Formula & Space group & Method & Bulk modulus K [GPa] \\
\hline
AsFeNi$_{2}$O$_{6}$ & R3 & MACE-MPA-0 (machine-learned potential) & 211 \\